DFT results

Formula  Symmetry  Case  Functional  Remark  Result
wurtzite ZnO  No. 186  vacant zinc site paired with aluminum at the zinc position (VZn–AlZn), charge -1, C1 symmetry, local vibrational mode: the 4th highest of 7 found about its light atoms, mostly of atoms other than the defect's Al  DFT-r2SCAN  its lab check passed, but had no case like this; the defect has a further local mode, which wasn't calculated  mode frequency (harmonic) 661 cm^-1
α-cristobalite SiO₂(101) surface with 4.9 single silanol groups/nm²  -  reaction O-Nb(OEt)4* + H2O → O-Nb(OH)(OEt)3* + EtOH (co-reactant's ligand exchange; following O-H* + Nb(OEt)5 → O-Nb(OEt)4* + EtOH; the grafted Nb is bonded to one O and one OH of the surface), calculated in a cell of 1.63 square nanometers  HSE06-D3(BJ)//r2SCAN+rVV10  r2SCAN+rVV10 missed its lab check on barriers; the path ends above the lowest product, and the step's own rise may be far lower  maximum rise in energy from any state to a later one on the full reaction and desorption profile 1.29 eV
one Nb atom filling a monovacancy 4.7 Å beneath the Al(111) surface  -  -  r2SCAN+rVV10 on rescaled rev-vdW-DF2 geometries  the same calculation in rev-vdW-DF2 missed its lab check on pure metals  reaction energy ΔE for host + Nb(s) → Nb-substituted host + Al(s) -1.27 eV
fcc Cu Σ5 (001) twist grain boundary containing Sb  -  one segregated atom for every 0.64 nm² of boundary  DFT-r2SCAN  not checked against measurements  free-surface segregation energy, ΔE_seg^FS, relative to substitutional solute in bulk Cu, for the lowest-energy site on either fracture surface (negative = segregation favored) -1.99 eV